DFT results

According to DFT-r2SCAN, orthorhombic PdSnTe [Pbca, orthorhombic] has an avg. Bader charge (Pd) of -0.49 e, an avg. Bader charge (Sn) of 0.69 e and an avg. Bader charge (Te) of -0.21 e.
According to r2SCAN+rVV10, La4RhSe3 [Cmmm] has an avg. Bader charge (La) of 1.54 e, an avg. Bader charge (Rh) of -1.88 e and an avg. Bader charge (Se) of -1.43 e.
According to r2SCAN+rVV10, triclinic C₁₄H₁₈N₂O₄S [P-1, triclinic] has an avg. Bader charge (C) of 0.25 e, an avg. Bader charge (H) of 0.09 e, an avg. Bader charge (O) of -1.28 e, an avg. Bader charge (N) of -1.29 e and an avg. Bader charge (S) of 2.62 e.
At the r2SCAN+rVV10 level, tetragonal K₂Yb₂BiSb [P4mm, tetragonal] shows an avg. Bader charge (K) of 0.75 e, an avg. Bader charge (Yb) of 1.22 e, an avg. Bader charge (Bi) of -1.95 e and an avg. Bader charge (Sb) of -2.00 e.
According to r2SCAN+U, monoclinic Ag₂Ni₃F₈ [C2/m, monoclinic] has an avg. Bader charge (Ag) of 0.81 e, an avg. Bader charge (Ni) of 1.48 e and an avg. Bader charge (F) of -0.76 e.
According to r2SCAN+U, monoclinic Cu₂NiO₄ [C2/c, monoclinic] has an avg. Bader charge (Cu) of 1.20 e, an avg. Bader charge (Ni) of 1.40 e and an avg. Bader charge (O) of -0.95 e.
According to DFT-r2SCAN, monoclinic NaYZrS₄ [P2/m, monoclinic] has an avg. Bader charge (Na) of 0.88 e, an avg. Bader charge (Y) of 2.00 e, an avg. Bader charge (Zr) of 2.22 e and an avg. Bader charge (S) of -1.27 e.
According to DFT-r2SCAN, tetragonal K₃O(NO₂) [I4cm, tetragonal] has an avg. Bader charge (K) of 0.82 e, an avg. Bader charge (N) of 0.41 e and an avg. Bader charge (O) of -0.95 e.
According to DFT-r2SCAN, monoclinic SrMg₃Ag₂ [C2/m, monoclinic] has an avg. Bader charge (Sr) of 1.38 e, an avg. Bader charge (Mg) of 1.20 e and an avg. Bader charge (Ag) of -2.49 e.
At the r2SCAN+rVV10 level, Tl4USe5 [I4/m] shows an avg. Bader charge (Tl) of 0.55 e, an avg. Bader charge (U) of 1.96 e and an avg. Bader charge (Se) of -0.83 e.
According to DFT-r2SCAN, CuAu3Ga [P-1] has an avg. Bader charge (Cu) of 0.34 e, an avg. Bader charge (Au) of -0.36 e and an avg. Bader charge (Ga) of 0.73 e.
At the DFT-r2SCAN level, hexagonal CaRh₆Sb₃As [P-6m2, hexagonal] shows an avg. Bader charge (Ca) of 1.40 e, an avg. Bader charge (Rh) of -0.37 e, an avg. Bader charge (Sb) of 0.24 e and an avg. Bader charge (As) of 0.10 e.
At the DFT-r2SCAN level, Mg6PtZn [I4/mmm] shows an avg. Bader charge (Mg) of 0.85 e, an avg. Bader charge (Pt) of -3.58 e and an avg. Bader charge (Zn) of -1.53 e.
According to DFT-r2SCAN, Y3Ni3Cu [Cmcm] has an avg. Bader charge (Y) of 1.49 e, an avg. Bader charge (Ni) of -1.26 e and an avg. Bader charge (Cu) of -0.69 e.
At the r2SCAN+U level, monoclinic Ca₃CmTi₄O₁₂ [Pm, monoclinic] shows an avg. Bader charge (Ca) of 1.60 e, an average Bader charge of Cm of 2.10 e, an avg. Bader charge (Ti) of 2.30 e and an avg. Bader charge (O) of -1.34 e.
According to r2SCAN+rVV10, monoclinic C₆H₁₆Ag₂Cl₄N₂ [P2₁/c, monoclinic] has an avg. Bader charge (Ag) of 0.54 e, an avg. Bader charge (C) of 0.17 e, an avg. Bader charge (N) of -1.11 e, an avg. Bader charge (H) of 0.17 e and an avg. Bader charge (Cl) of -0.67 e.
At the DFT-r2SCAN level, Sc2AuGe [P21/m] shows an avg. Bader charge (Sc) of 1.62 e, an avg. Bader charge (Au) of -1.76 e and an avg. Bader charge (Ge) of -1.47 e.
At the r2SCAN+rVV10 level, tetragonal La₂Pt₂Bi [P4/mbm, tetragonal] shows an avg. Bader charge (La) of 1.55 e, an avg. Bader charge (Pt) of -1.31 e and an avg. Bader charge (Bi) of -0.49 e.
At the DFT-r2SCAN level, tetragonal YCoB₄ [I4/mmm, tetragonal] shows an avg. Bader charge (Y) of 1.89 e, an avg. Bader charge (Co) of -0.05 e and an avg. Bader charge (B) of -0.46 e.
According to DFT-r2SCAN, NaBiS2 [R-3m] has an avg. Bader charge (Na) of 0.86 e, an avg. Bader charge (Bi) of 1.38 e and an avg. Bader charge (S) of -1.12 e.
According to DFT-r2SCAN, Sc6Sn2CN [P4/mmm] has an avg. Bader charge (Sc) of 1.49 e, an avg. Bader charge (Sn) of -2.24 e, an avg. Bader charge (C) of -2.38 e and an avg. Bader charge (N) of -2.08 e.
According to DFT-r2SCAN, rhombohedral ScAm(BO₃)₂ [R-3, rhombohedral] has an avg. Bader charge (Sc) of 2.18 e, an avg. Bader charge (Am) of 2.22 e, an avg. Bader charge (B) of 2.41 e and an avg. Bader charge (O) of -1.54 e.
At the DFT-r2SCAN level, Sc2Pd8Si [Immm] shows an avg. Bader charge (Sc) of 1.65 e, an avg. Bader charge (Pd) of -0.55 e and an avg. Bader charge (Si) of 1.11 e.
According to DFT-r2SCAN, B2 ScAl [Pm-3m] has an avg. Bader charge (Sc) of 1.28 e and an avg. Bader charge (Al) of -1.28 e.